Simulation summary

Zr4Rh3Co [Pm] by LDA -> average DOS within approximately ±0.4 eV of the Fermi level 0.673 states/eV per atom
FeSi [Pm-3m], Ir substituting for Si, 1 in 16 by r²SCAN+SOC -> average DOS within approximately ±0.4 eV of the Fermi level 0.523 states/eV per atom
rhombohedral Ni6AgS8 [R-3], neutral native S interstitial, simulation box of 30 atoms by r2SCAN -> average DOS within approximately ±0.4 eV of the Fermi level 0.517 states/eV per atom
tetragonal Ba3Ga2 [P4/mbm], neutral H interstitial, simulation box of 40 atoms by PBEsol -> average DOS within approximately ±0.4 eV of the Fermi level 1.168 states/eV per atom
monoclinic HfNb11 [C2/m] by r2SCAN -> average DOS within approximately ±0.4 eV of the Fermi level 1.366 states/eV per atom
monoclinic Pd3CuGa2 [C2/c], Au atom occupying a Cu lattice site, 1 out of 4 by HSE12s -> average DOS within approximately ±0.4 eV of the Fermi level 0.210 states/eV per atom
orthorhombic Mn6B2Si [Immm], neutral missing Si atom (12-fold site), simulation box of 36 atoms by r²SCAN+rVV10 -> average DOS within approximately ±0.4 eV of the Fermi level 0.712 states/eV per atom, spin polarisation near the Fermi level 23.49 %, net spin magnetic moment per cell 39.11 Bohr magnetons, largest local magnetic moment (spin contribution) 2.100 Bohr magnetons
trigonal NbWTe4 [P-3m1], Ta atom occupying a W lattice site, 1 out of 6 by LDA -> average DOS within approximately ±0.4 eV of the Fermi level 0.591 states/eV per atom
monoclinic TiPt4Pd3Si8 [Pm] by optPBE-vdW -> average DOS within approximately ±0.4 eV of the Fermi level 0.383 states/eV per atom
orthorhombic Fe5Al2Si [Fmmm] by r2SCAN -> average DOS within approximately ±0.4 eV of the Fermi level 0.528 states/eV per atom, largest local magnetic moment (spin contribution) 2.469 Bohr magnetons
monoclinic HfTa2SnSe8 [P2/m], neutral Ta antisite on the Se site (next to 1 Sn and 2 Ta), simulation box of 36 atoms by rVV10 -> average DOS within approximately ±0.4 eV of the Fermi level 0.294 states/eV per atom
TiMo3S6Se2 [Pmm2], neutral Mo vacancy (next to 6 S), 24-atom cell by mBEEF (remark: doubtful: the cell, or its vacuum, may be too small for this result) -> average DOS within approximately ±0.4 eV of the Fermi level 0.196 states/eV per atom
A15 Mo3Sn, La atom occupying a Mo lattice site, La doping level: 16.7% by HSE06 -> average DOS within approximately ±0.4 eV of the Fermi level 0.530 states/eV per atom
rhombohedral Nb2Zn3Ga [R-3m], Sc atom occupying a Nb lattice site, 1 out of 8 by r2SCAN -> average DOS within approximately ±0.4 eV of the Fermi level 0.459 states/eV per atom
hexagonal Zr3Ti3GaSb2 [P-62m], Pb atom occupying a Sb lattice site, 1 out of 6 by LDA -> average DOS within approximately ±0.4 eV of the Fermi level 0.699 states/eV per atom
Ni3Cu [Cmmm], neutral Ni vacancy (next to 4 Cu and 8 Ni), 32-atom cell by SOGGA -> average DOS within approximately ±0.4 eV of the Fermi level 1.487 states/eV per atom, spin polarisation near the Fermi level -45.79 %, net spin magnetic moment per cell 10.88 Bohr magnetons, largest local magnetic moment (spin contribution) 0.548 Bohr magnetons
rhombohedral TiMo5Al2 [R-3m] by PBEsol -> average DOS within approximately ±0.4 eV of the Fermi level 1.111 states/eV per atom
monoclinic Sn3Si3C4Ge2 [Cm], neutral missing Sn atom (next to 4 C), simulation box of 36 atoms by r2SCAN -> average DOS within approximately ±0.4 eV of the Fermi level 0.255 states/eV per atom
hexagonal TiNb2N3 [P-6m2], H atom occupying a N lattice site (site 2 of 3), H doping level: 16.7% by LDA -> average DOS within approximately ±0.4 eV of the Fermi level 0.403 states/eV per atom
hexagonal Ti5Sn3 [P63/mcm], Pb atom occupying a Ti lattice site (8-fold site), 1 out of 20 by r2SCAN -> average DOS within approximately ±0.4 eV of the Fermi level 0.867 states/eV per atom
monoclinic Ba2EuCu6Al3 [C2/m] by HSE06 (remark: doubtful) -> average DOS within approximately ±0.4 eV of the Fermi level 0.463 states/eV per atom
orthorhombic Si7C5Ge2 [Imm2], neutral missing Si atom (site 3 of 4), simulation box of 28 atoms by r²SCAN+SOC -> average DOS within approximately ±0.4 eV of the Fermi level 0.141 states/eV per atom
PtNi5GeSi5 [Pm], neutral B interstitial, 24-atom cell by PBEsol -> average DOS within approximately ±0.4 eV of the Fermi level 0.346 states/eV per atom
Ta3Zr3GaBi2 [P-62m] by vdW-DF3-opt2 (remark: doubtful: the cell's symmetry or starting geometry may have kept it from a lower structure) -> average DOS within approximately ±0.4 eV of the Fermi level 0.935 states/eV per atom